adsorbate-free Si(100) with buckled Si-Si dimers in a p(2×2) arrangement, Mo atom (bonded to 2 O and 2 Cl) of intact adsorbed MoO2Cl2, at a coverage of 0.85/nm² by r2SCAN ΔSCF on r2SCAN+rVV10 geometries (remark: not checked against measurements; at best metastable, as a reacted form is lower; about the mean of a spin-split line; less sure for a transition metal in a compound) -> initial-state part of the Mo 3d5/2 shift (relative to Mo bonded to 2 O and 2 Cl in gaseous MoO2Cl2) -0.96 eV
pristine (10-10)-oriented slab of wurtzite-phase ZnO, Mo atom (bonded to 6 F, and to O of the surface) of intact adsorbed MoF6, at a coverage of 0.75/nm² by r2SCAN ΔSCF on r2SCAN+rVV10 geometries (remark: not checked against measurements; at best metastable, as a reacted form is lower; a bond of the surface opens; less sure for a transition metal in a compound) -> initial-state part of the Mo 3d5/2 shift (relative to Mo bonded to 6 F in gaseous MoF6) -1.66 eV
NH2/H-terminated GaN(10-10) (one NH2 on each top-layer Ga, one H on each top-layer N), Mo atom (bonded to 2 O and 2 Cl, and to 2 N of the surface) of intact adsorbed MoO2Cl2, at a coverage of 1.01/nm² by r2SCAN ΔSCF on r2SCAN+rVV10 geometries (remark: not checked against measurements; less sure for a transition metal in a compound) -> initial-state part of the Mo 3d5/2 shift (relative to Mo bonded to 2 O and 2 Cl in gaseous MoO2Cl2) -1.68 eV